formula	space group	case	method	ionization energy [eV]
CsTe2O6	R-3m	(10-11)-oriented surface	r2SCAN	5.19
AgMg2GaS4	Pmn21	(110) surface	r2SCAN+rVV10	6.12
Sr2MgUO6	P21/c	(010)-oriented surface	r2SCAN	5.74
In4SiO8	C2/m	(111)-oriented surface	r2SCAN	6.62